Calculations on a (1 1 0)-oriented surface of chalcopyrite CuGaSe<sub>2</sub> (film thickness 5.9 Å) with GGA-PBE yield an electron affinity of 4.65 eV. In experiments on CuGaSe2 (I-42d), the electron affinity is 4 eV. Calculations on a neutral Hf vacancy in HfZrCN [P4/mmm] (32-atom cell, from the pure elements) with GGA-PBE (remark: doubtful: it includes the strain energy of another functional's geometry) yield a formation energy of 4.54 eV. Calculations on α-TiNI with PET-MAD-S 1.6+D3(BJ) (machine-learned potential) yield a formation energy of -1.52 eV/atom. With GGA-PBE, we obtain for a (0 1 0)-oriented surface of orthorhombic In3 P1 Sb2 [Imm2] (film thickness 6.7 Å) a theoretical band gap of 0.31 eV. Calculations on a (11-20)-oriented surface of rhombohedral Br1 O3 Rb1 [R3m] (film thickness 9.2 Å) with r2SCAN+D3(BJ)-ATM yield an electron affinity of 2.28 eV. Calculations on a (11-20)-oriented surface of rhombohedral C1 Ga2 O1 [R3m] (film thickness 8.2 Å) with WC yield an ionization energy of 4.88 eV. With GGA-PBE, we obtain for a (0 0 1)-oriented surface of ε-FeSi (film thickness 6.7 Å) (remark: doubtful) a surface energy of 2.40 J/m2. With rev-vdW-DF2, we obtain for Si-site Sb in fluorite-type CoSi<sub>2</sub> [Fm-3m] (1/16 substitution) a density of states within about 0.4 eV of the Fermi level of 0.322 states/eV per atom.